Calculated properties

HSE06 run on C₈H₉BrOS (P1̄, #2) finished: computed smallest direct gap = 4.41 eV, computed SOC-corrected band gap = 4.29 eV
r2SCAN+rVV10 shifted to the HSE06 gap run on Bi₃SeBr₇ (P3m1, #156) finished: photon energy at which the direct absorption coefficient reaches 1 μm⁻¹ = 3.14 eV, computed absorption onset energy minus bandgap = 0.25 eV, photon energy at which the direct absorption coefficient reaches 10 μm⁻¹ = 3.46 eV, α at 589 nm (direct transitions only) = 0.00 per μm, ideal solar cell efficiency η (thickness L = 0.5 μm, direct absorption) = 2.9 %
r²SCAN run on SrMg₄In₄ (P4₂/nmc, #137) finished: ε2^inter(0.5 eV) = 80, ε2^inter(0.75 eV) = 62, ε2^inter(1 eV) = 50, ε2^inter(1.25 eV) = 49, ε2^inter(1.5 eV) = 42, ε2^inter(2 eV) = 26
r²SCAN run on Pd₆PtSi (R3̄, #148) finished: ħω_p = 3.69 eV, rms band velocity at the Fermi level = 4.03 ×10⁵ m/s, bulk resistivity × electron mean free path = 16.4 ×10⁻¹⁶ Ω m², minimum plasma frequency = 3.54 eV, plasma frequency along the direction where it is highest = 3.96 eV, ρ × λ (best axis) = 15.4 ×10⁻¹⁶ Ω m²